Calculated properties

indium zinc oxide (amorphous, 1 In per 1 Zn), O atom (bonded to 2 In and 2 Zn at 1.94 to 2.17 Å), defect-free, quenched sample 6; r2SCAN meta-GGA (remark: such values missed their lab check; a learned potential made the glass); quadrupole coupling C_Q of ¹⁷O: 3.19 MHz; field-gradient asymmetry η: 0.75
amorphous In-Ga-Zn-O (In:Ga:Zn = 2:1:3), O atom (bonded to 1 In, 1 Ga and 2 Zn at 1.85 to 2.30 Å), defect-free, quenched sample 7; HSE06 on r2SCAN geometries (remark: such values missed their lab check; a learned potential made the glass); quadrupole coupling C_Q of ¹⁷O: 1.91 MHz